Computed values

Q: What does r²SCAN+rVV10 give for the reaction O-H* + Mo(NtBu)2(NMe2)2 → O-Mo(NtBu)(NHtBu)(NMe2)2* (addition across a double bond) on alpha-cristobalite SiO₂ (101) surface, single silanol coverage 4.9 /nm² (surface cell area 1.63 nm²) (remark: not checked against measurements)?
A: The barrier height referenced to the adsorbed state is 0.38 eV, the transition state energy with respect to the isolated reactants is -0.82 eV, the Ea,rev is 0.57 eV and the maximum uphill energy along the reaction pathway, from any state to any later one is 0.38 eV.